Simulation summary

Bi2O7Pt2 pyrochlore, As at the Bi position, 1 in 8 / r2SCAN / lattice constant a: 10.41 Å / mean distance from the doped site to its 8 nearest neighbours: 2.487 Å / change in volume per atom: -0.307 %
AlCrF6 (R-3, rhombohedral) / r2SCAN / lattice constant a: 4.911 Å / lattice constant c: 12.88 Å
Hf2MnPd9 (P4/mmm, tetragonal), Sc at the Hf position, 1 in 4 / r2SCAN / lattice constant a: 3.963 Å / lattice constant c: 11.83 Å / mean distance from the doped site to its 12 nearest neighbours: 2.808 Å / change in volume per atom: -0.135 %
Nb3Te (Pm-3n, cubic), Y at the Nb position, 1 in 24 / r2SCAN / lattice constant a: 5.296 Å / mean distance from the doped site to its 14 nearest neighbours: 3.115 Å / change in volume per atom: 1.515 %